First-principles data

DFT-r2SCAN predicts that the (0001) surface plane of Ti2CS (No. 194) has a work function Φ of 5.20 eV.

r2SCAN+rVV10 gives YTiSi (No. 129) a G of 61 GPa and a modulus of elasticity of 151 GPa.